{"compound": "C4H24F12N12Zr2", "space_group": "P-1", "method": "HSE06", "remark": "doubtful: this method may have relaxed the cell to another structure than the given one", "conduction-band effective mass [m_e]": 1.20}
{"compound": "CsIrS2", "space_group": "R3m", "method": "optB88-vdW", "conduction-band effective mass [m_e]": 0.52}
{"compound": "Sb2OS2", "space_group": "C2/m, monoclinic", "method": "r2SCAN+D4", "conduction-band effective mass [m_e]": 0.41}
{"compound": "Ag4Be2SiGeS8", "space_group": "Amm2, orthorhombic", "method": "PBEsol", "conduction-band effective mass [m_e]": 0.26}
{"compound": "In2NaAgSe4", "space_group": "I-42m, tetragonal", "method": "OFR2", "conduction-band effective mass [m_e]": 0.12}
{"compound": "C7H5P", "space_group": "Pc, monoclinic", "system": "+0.5% uniaxial strain parallel to [010]", "method": "rVV10", "conduction-band effective mass [m_e]": 2.12}
{"compound": "H4SnNI3", "space_group": "R3", "method": "LAK", "conduction-band effective mass [m_e]": 0.66}
{"compound": "CsSbTe2", "space_group": "R3m, rhombohedral", "system": "[0001]–[11-20] shear strain: +3.6%", "method": "LDA", "conduction-band effective mass [m_e]": 0.14}
{"compound": "CaGeS2", "space_group": "Fd-3m, cubic", "method": "mBJ", "conduction-band effective mass [m_e]": 0.44}
{"compound": "KFeSe2", "space_group": "C2/c", "method": "PBEsol", "remark": "doubtful: the gap is so narrow that the bands may be inverted", "conduction-band effective mass [m_e]": 2.09}
{"compound": "Al5InP6", "space_group": "C222, orthorhombic", "method": "LDA", "remark": "doubtful", "conduction-band effective mass [m_e]": 0.33}
{"compound": "ScLuAl2O6", "space_group": "P-3m1", "method": "PBEsol", "conduction-band effective mass [m_e]": 0.40}